Computed values

Crystal & Case & Method & Remark & Thermodynamically stable charge state with E$_{F}$ at the 4H-SiC valence band maximum [e] & Thermodynamically stable charge state with the Fermi level at the 4H-SiC CBM [e] \\
\hline
C replacing Si near the interface between nitrided SiO$_{2}$ and the 4H-SiC(11$\bar{2}$0) substrate & interface 1, 2.3 Å inside the 4H-SiC & TASK & one site in one model; shallow levels aren't counted & 0.00 & -1 \\